Computed values

Mn2Ti3 (#123), Cd-for-Mn substitution (site 1 of 2), 1 in 16 / r²SCAN (remark: doubtful) / maximum atom-resolved spin moment 3.247 μ_B
Rb2AsH (#63), Sr-for-Rb substitution, 1 in 16 / DD-RSH-CAM / maximum atom-resolved spin moment 0.020 μ_B